Computed values

Within DFT-HSE06, K4Cs2I5Br (space group Amm2) (shear strain of +5.4% between the [001] and [010] directions) is found to have a calculated band gap of 4.7 eV.
ZrFeZn5 (space group P4/mmm) was studied in PBEsol+DMFT, where its largest lasting moment of a d shell in the paramagnet equals 1.720 μB, its largest instantaneous moment of a d shell equals 2.166 μB and its mass enhancement of the quasiparticles equals 3.411.
Within AK13, NiPt2Ti3Si3 (space group P3m1) (uniaxial strain ε = -1% along [11-20]) is found to have a calculated smallest direct gap of 1.351 eV.
Within r²SCAN+rVV10, Ge4Sb2S7 (space group R-3m) (uniaxial strain ε = -2% along [1-100]) is found to have a volume of 21 Å³/atom.